- Cu2HfSn4Zr in P4mm, No. 99, Sc at the Zr position, 1 in 4: r2SCAN unit-cell parameter a 4.177 angstrom, cell length c 9.140 angstrom, ⟨d⟩ from the doped site to its 12 NNs 3.085 angstrom, per-atom volume change ΔV/V0 0.212 %
- GdSeO3Cl in Pnma, (010) surface, 3.5 Å film: PBEsol largest atomic spin magnetic moment 6.819 Bohr magnetons
- CePtSi in I4_1md, No. 109: HSE06 calculated VBM–CBM gap 0.0 eV [lab value: band gap = 0 eV (a metal, no gap)]
- Ag8LaTe6(10-11) surface in R-3, No. 148, 12.6 Å film: PBEsol workfunction 5.2 eV
- SnGe2As4 in P-42m, In substituting for Ge, 1 in 8: r2SCAN+rVV10 calculated width of the largest electronic gap close to EF 0.272 eV, calculated HOMO-LUMO gap 0.000 eV
- Ag5Y in F-43m, No. 216, In at the Ag position (6-fold site), 1 in 20: r2SCAN+SOC D(E) averaged from about 0.4 eV below to about 0.4 eV above EF 0.440 states/eV per atom
- ClErS in Pmmn, No. 59, 2D form, 1 layer: BEEF-vdW largest atomic spin magnetic moment 2.725 Bohr magnetons
- AgMgSrZn in R3m, No. 160, neutral Mg antisite on the Ag site, 32-atom cell: PBEsol D(E) averaged from about 0.4 eV below to about 0.4 eV above EF 0.567 states/eV per atom
- Cs4HgP2(11-20) surface in R-3m, No. 166, 15.3 Å film: r2SCAN calculated VBM–CBM gap 0.7 eV
- C6Ti5Zr(010) surface in C2/m, No. 12, 13.9 Å film: PBEsol D(E) averaged from about 0.2 eV below to about 0.2 eV above EF 0.327 states/eV per atom
- Rb4Mg2IClBr6 in C2/m: PBEsol mixing energy relative to Rb2MgClBr3 and Rb2MgIBr3 in the Immm structure -0.943 meV per atom
- Ca2IrLa(001) surface in Pnma, No. 62, 9.8 Å film: PBEsol workfunction 2.7 eV
- In3Ga2Te5 in I4/mmm: HSE06 (remark: doubtful: it includes the strain energy of another functional's geometry) formation energy -0.3 eV per atom
- Co6IrPt in Pmmm, No. 47, Au at the Co position (site 3 of 3), 1 in 24: r2SCAN D(E) averaged from about 0.4 eV below to about 0.4 eV above EF 0.909 states/eV per atom, spin polarisation near the Fermi level -62.22 %, M_tot per cell 49.34 Bohr magnetons, largest atomic spin magnetic moment 2.106 Bohr magnetons
- Ag3BaIn4 in P4/mmm, No. 123, Al at the In position, 12.5% Al: r2SCAN unit-cell parameter a 4.717 angstrom, cell length c 9.094 angstrom, ⟨d⟩ from the doped site to its 4 NNs 2.720 angstrom, per-atom volume change ΔV/V0 -1.761 %
- ordered Ga0.4Al0.6P(11-20) surface in R3m, No. 160, 7.7 Å film: r2SCAN-L calculated VBM–CBM gap 1.5 eV
- Mo2Re2S7Se in Pm, No. 6: r2SCAN+D3(BJ) D(E) averaged from about 0.4 eV below to about 0.4 eV above EF 0.403 states/eV per atom
- Sc4Ge2N in I4/mmm, C substituting for N, 1 in 5: SevenNet-0 (machine-learned potential) ΔE_sub 2.5 eV
- Nb2PtSi2 in P4/mbm: HSE06 D(E) averaged from about 0.4 eV below to about 0.4 eV above EF 0.435 states/eV per atom
- AuF2 in Cmce, sheet, 1 layer: r2SCAN+D4 workfunction 6.5 eV
- F5O2Pb2V in P-1, No. 2: HSE06 calculated width of the largest electronic gap close to EF 4.166 eV, calculated HOMO-LUMO gap 4.166 eV
- CdClO2Sb(110) surface in P2_1/m, No. 11, 6.6 Å film: r2SCAN γ_surf 0.4 J m-2
- Co3La8Pd in R-3m, No. 166: r2SCAN (remark: doubtful: it includes the strain energy of another functional's geometry) mixing energy relative to La2Pd and La2Co in the R-3m structure -15.22 meV per atom
- AgBa4Ca(110) surface in P4/mmm, No. 123, 8.7 Å film: r2SCAN γ_surf 0.4 J m-2